First-principles data

Task: estimate the HSE06 on r²SCAN geometries result for a Zn atom (bonded to 4 O; 3.62 Å from the defect) at interstitial H (charge -1; as H on metal; nearest metals Zn at 1.6 Å, Ga at 1.8 Å, Ga at 2.7 Å, In at 3.1 Å and Ga at 3.3 Å) in InGaZnO<sub>4</sub> with an amorphous structure (remark: such values missed their lab check; a learned potential made the glass; usually not the lowest form at this charge).
Answer: ⁶⁷Zn quadrupolar coupling constant C_Q 27.8 MHz

Task: estimate the r²SCAN+rVV10 result for a C atom (in C4H9AlO; bonded to O and 2 C) of the adsorbed product of the step O-AlMe(OiPr)* + H → O-AlMe(OCMe2)* + H2 (earlier: AlMe2(OiPr) monomer binds at O-H and loses Me as CH4) on α-cristobalite SiO2(101) with 4.9 single silanols per nm² (coverage 0.61 per nm²) (remark: the product may have lower forms).
Answer: d_C-O 1.38 Å, d(C–C) 1.49 Å and vertical distance above the highest heavy atom of the adsorbate-free surface 2.0 Å